Calculated properties

[r²SCAN+rVV10] 2×2-reconstructed AlN(0001) surface with N adatoms and H coverage, reaction GeH4(g) + H* → GeH3* + H2(g) (exchange with a surface group; the molecule's H atom bonds to the surface group's H atom, and the rest of the molecule stays on the surface) at a surface N adatom, 1.00 nm² surface cell (remark: not checked against measurements; other bonds change too; the product isn't quite the equation's): reaction energy ΔE, separated reactants → separated products = 2.35 eV, energy cost of desorbing the gaseous product from the surface = 0.09 eV
[DFT (r2SCAN)] germanium-doped Ga2O3 in the α (R-3c) phase (Ge on 3.12% of Ga sites, 1.3×10²¹ Ge atoms per cm³), neutral dopants arranged periodically, fixed undoped r2SCAN cell, without spin-orbit interaction (remark: not checked against measurements): number of free electrons per dopant atom = 1
[LAK on r²SCAN geometries] amorphous mixed oxide of indium, gallium and zinc in the atomic proportions 5:1:3, Zn atom (neighbours O at 1.91, 1.98, 1.99 and 2.32 Å; nearest metal Ga at 2.91 Å; 4.74 Å from the defect) at an O vacancy with one H 2.4 Å away (charge 0; as H on metal; the missing O was bonded to 2 In, 1 Ga and 1 Zn; the metals nearest to the vacant site are In at 2.0 Å, In at 2.0 Å, In at 2.6 Å, In at 3.3 Å and Ga at 3.5 Å) (remark: not checked against measurements; a learned potential made the glass; the structure isn't a minimum in HSE06; it may ionize in a larger cell; the isotropic part lacks core polarization; this form is never the stable one in HSE06): ⁶⁷Zn Fermi contact coupling constant = 38.1 MHz, ⁶⁷Zn hyperfine principal value (smallest in magnitude) = 37.5 MHz, intermediate-magnitude ⁶⁷Zn A-tensor principal component = 37.5 MHz, zinc-67 principal hyperfine parameter A of largest magnitude = 39.3 MHz
[optB86b-vdW on r²SCAN geometries] Nb2N (P-31m), dissolved Pt, chemical-potential range limited by precipitation of the pure elements or by vacancies forming spontaneously, without other compounds as competing phases (remark: not checked against measurements; a lower, disordered structure isn't counted; this route is in doubt): equilibrium activation energy for diffusion by the interstitial mechanism, relative to its most stable site (Nb-rich limit) = 3.90 eV, equilibrium activation energy for diffusion by the interstitial mechanism, relative to its most stable site (N-rich limit) = 5.47 eV
[harmonic transition-state theory on optB88-vdW//rev-vdW-DF2] the reaction SiH3N(CH3)2* → N(CH3)2* + SiH3* on Si-terminated tetragonal MoSi2(112) precovered with 19.4 Mo per nm², 1.24 nm² cell (remark: the same calculation in rev-vdW-DF2 missed its lab check on clean surfaces' barriers; the surface itself rearranges; the layer rearranges into a lower form than its reference; an adsorbed state may be short-lived; it may split as it lands; the barrier may be too high, as the path starts above the reactants' lowest state; the layer rearranges into a higher form than its reference, and a lower one may exist; may be too fast, as any rise to the separated fragments isn't counted): decadic logarithm of the forward rate coefficient in s⁻¹ at 200 °C = -1.8, decadic logarithm of the forward rate coefficient in s⁻¹ at 300 °C = 0.8, decadic logarithm of the forward rate coefficient in s⁻¹ at 400 °C = 2.6
[DFT (r2SCAN)] niobium interstitial in amorphous NbN, relaxed from the largest voids, site-averaged (remark: not checked against measurements; a learned potential made the glass; an estimate, as the glass settled further at some sites; the glass settled further at some sites): heat of solution relative to bulk Nb = -0.18 eV
[DFT-PBEsol] an SnS-type monolayer of PbGeSe2 (Ge and Se above, Pb and Se below), in a form with the polar displacement turned along the zigzag axis, on the polar form's lattice (remark: not checked against measurements): energy measured from that of the polar phase = 54.48 meV per 4-atom cell
[HSE06 on r²SCAN geometries] amorphous mixed oxide of indium, gallium and zinc in the atomic proportions 3:1:1, O atom (bonded to 1 In, 1 Ga and 2 Zn; 3.91 Å from the defect) at an O vacancy holding one H (charge -1; as H on metal; the missing O was bonded to 2 In and 1 Ga; nearest metals In at 2.0 Å, Ga at 2.2 Å, In at 2.3 Å, In at 3.4 Å and Ga at 3.6 Å) (remark: such values missed their lab check; a learned potential made the glass; metals trap two of the electrons, and in HSE06 such forms are almost never as stable as charge +1): electric quadrupole coupling constant C_Q of the O-17 nucleus = -2.13 MHz
[DFT (r2SCAN)] amorphous In-Ga-Zn oxide (In:Ga:Zn = 2:1:2), O atom (neighbours Ga at 1.89 Å (which has 4 O), Zn at 1.97 Å (4 O), Zn at 2.01 Å (4 O), In at 2.25 Å (6 O); 3.89 Å from the defect) at an O vacancy (charge +2; the missing O was bonded to 1 In, 1 Ga and 1 Zn; nearest metals Zn at 2.7 Å, Zn at 2.7 Å, Ga at 2.8 Å, In at 3.1 Å and Ga at 3.6 Å) (remark: such values missed their lab check; a learned potential made the glass; includes a lasting rearrangement of the glass; the sign means little, as η is near 1): electric quadrupole coupling constant C_Q of the O-17 nucleus = 1.71 MHz, quadrupole asymmetry parameter η = 1
[RPBE//r²SCAN+rVV10] otherwise clean Si0.5Ge0.5(001)-2×1, strained to the lattice of Si (−2.0%), reaction GaCH3* → Ga* + CH3* (decomposition of an adsorbed fragment; the group's CH3 moves to a surface Ge atom that is bonded to its site) bridging neighbouring atoms of two dimers in one row (Si and Si), 2.36 nm² cell (remark: r2SCAN+rVV10 missed its lab check on barriers; one random arrangement of the alloy; the reference surface relaxed to a lower form): Ea = 1.11 eV, reverse reaction barrier = 1.54 eV
[DFT-PBEsol] PtAl2 (Fm-3m), fluorite phase, under isotropic tensile stress (remark: past the first instability in r2SCAN): σ_hyd (tensile, mean linear strain 12%) = 21.4 GPa, σ_hyd (tensile, mean linear strain 14%) = 21.6 GPa, σ_hyd (tensile, mean linear strain 16%) = 21.3 GPa, σ_hyd (tensile, mean linear strain 18%) = 20.4 GPa
[B3LYP-D4/C-PCM] the first transition state in the aqueous cleavage of the Si-Sb bond of SiH2(OH)-SbH2 (a cluster model of antimony-doped silicon) by water (helped by NH3), 3 further explicit waters, etchant at 1 mol/L, associative path; at this point: Si-O forms and H transfer: Si–Sb_LG distance (LG: leaving group) = 2.613 Å, magnitude of the imaginary vibrational frequency = 834 cm-1, length of the partially formed Si-O bond = 2.055 Å, attack angle relative to the bond to the leaving group = 86 °
[RPBE//rev-vdW-DF2] CHCCC* → CCCC* + H* on the Sc/Si-terminated ScSi(010) surface (lattice constants c < a < b) (remark: not checked against measurements): reaction energy relative to isolated adsorbed species, without coadsorbate interactions = 0.02 eV
[r²SCAN+rVV10 on rescaled r²SCAN geometries] V2AlC (P63/mmc), interstitial Cl, most stable site, Cl next to 3 Al and 2 V, Cl taken from Cl2 gas (remark: not checked against measurements): solution energy E_sol excluding zero-point energy = 3.08 eV, solution energy E_sol with r²SCAN ZPE = 3.12 eV
[r²SCAN ΔSCF on r²SCAN+rVV10 geometries] H/Si(100)-(2×1) (1 ML, one H per dimer atom), C atom (in C8H18N2Ni; bonded to 2 N and C) of the adsorbed product of the step Si-H* + Ni(iPr-amd)2 → Si-Ni(iPr-amd)* + HiPr-amd (iPr-amd = N,N'-diisopropylacetamidinato), surface concentration Γ = 0.85 nm⁻² (remark: its lab check passed, but had no case like this; the product may have lower forms; less sure, as electrons probably drifted into a level that the hole pulls down): C 1s binding energy (referenced to the vacuum level of the adsorbate-free surface, calibrated to one measured line) = 291.17 eV
[DFT (r2SCAN)] amorphous In-Ga oxide (In:Ga = 2:1), O atom (bonded to 2 In and 1 Ga; to 3 In without the defect; 2.10 Å from the defect) at an O vacancy (charge 0; the missing O was bonded to 2 In and 1 Ga; nearest metals In at 1.7 Å, In at 1.9 Å, Ga at 2.0 Å, In at 3.6 Å and In at 3.8 Å) (remark: not checked against measurements; a learned potential made the glass; with the core hole its sign may differ): initial-state chemical shift of the O 1s binding energy from its mean in the defect-free film = -0.14 eV, initial-state oxygen 1s core-electron binding energy minus that of the same atom without the defect = 0.22 eV
[r²SCAN+rVV10//rev-vdW-DF2] reaction Al(CH3CH(CH2)CH3)2(N(CH3)2)* → Al(CH3CH(CH2)CH3)(N(CH3)2)* + CH3CH(CH2)CH3* on Al-terminated D023-ZrAl3(110) (remark: the same calculation in rev-vdW-DF2 missed its lab check; no saddle was found on the path): top of the proposed energy profile, referenced to the adsorbed reactant = 0.07 eV, apparent barrier along the proposed path, referenced to the gas-phase reactant = -2.07 eV
[r²SCAN molecular dynamics] hydroxylated monoclinic HfO2(001), with 7.6 bridging OH per nm², then modified (added HF: 0.9 per nm²), recoil ejection of F from the surface, F recoil perpendicular to and away from the surface, site 0.08 Å below the outermost atom, 1 F–Hf surface bond, cell area 1.06 nm², 0 K (remark: not checked against measurements; the fragment may still share charge with the slab where its flight was stopped): minimum recoil energy for ejection = 8.28 eV, threshold recoil energy normalized to the frozen-atom removal energy = 1.15
[DFT (r2SCAN)] Ir (Fm-3m), H-N pair (interstitial H and interstitial N), 108-atom host supercell (remark: not checked against measurements): binding energy of the lowest-energy configuration found (positive = attractive) = 0.074 eV
[HSE06 on r²SCAN geometries] amorphous mixed oxide of indium, gallium and zinc in the atomic proportions 1:4:1, O atom (bonded to 3 Ga; 2.86 Å from the defect) at an O vacancy holding one H (charge +1; as H on metal; the missing O was bonded to 2 Ga and 1 Zn; nearest metals Zn at 1.6 Å, Ga at 1.7 Å, Ga at 3.1 Å, Ga at 3.1 Å and Ga at 3.3 Å) (remark: such values missed their lab check; a learned potential made the glass): electric quadrupole coupling constant C_Q of the O-17 nucleus = 4.83 MHz
[DFT (r2SCAN)] TaAl3 (I4/mmm), D0₂₂, equal biaxial tensile strain within the (110) plane, zero stress along the plane normal: smallest elastic wave modulus when biaxially strained by 8% = 46.4 GPa, smallest elastic wave modulus when biaxially strained by 12% = 32.3 GPa
[DFT (r2SCAN)] alpha-GaN, B–Mn complex (B_Ga–Mn_Ga), charge +1, C1 symmetry, atom: the defect's B, with 4 N as neighbours: single-atom spring constant k_max along the stiffest direction with all other atoms clamped = 16.6 eV/Å², on-site force constant along the intermediate principal axis (all other atoms fixed) = 15.8 eV/Å², on-site IFC (softest axis, other atoms fixed) = 15.1 eV/Å²
[DFT (r2SCAN)] cubic Sc2O3 (Ia-3), Al–F complex (Al_Sc–F_O), charge q = -1, host site Sc (CN 6, d(Sc–O) = 2.12 Å): O Bader charge averaged over 2 atoms located 2.0 Å from the center of the defect = -1.47 e, O Bader charge averaged over 2 atoms located 2.2 Å from the center of the defect = -1.46 e, partial charge q from Bader analysis of one Sc atom 2.7 Å away from the defect center, the lower in signed value of 2 types there = 1.77 e, Sc QTAIM charge (single atom, 2.7 Å from the defect centre, higher-valued of 2 site types there) = 2.06 e, Bader atomic charge at a single O site (distance to defect centre: 2.8 Å) = -1.48 e, Bader atomic charge at a single Sc site (distance to defect centre: 3.0 Å) = 1.68 e
[r²SCAN+rVV10] (0001)-oriented LaF3 surface, ligand transfer F* + B(CH3)3 → CH3* + BF(CH3)2, which hands CH3 to a top La atom (originally bonded to 9 F), 1.33 nm² surface cell (remark: this method missed its lab check on barriers; a higher saddle may lie on the way; a lower path may exist; the barrier may be largely the molecule's release from another site; the saddle covers only a later part of the step): Ea from the adsorbed state = 1.98 eV, transition-state energy vs. reactants at infinite separation = 1.25 eV, overall activation energy with desorption included, taken as the largest climb from any state to a later one = 2.14 eV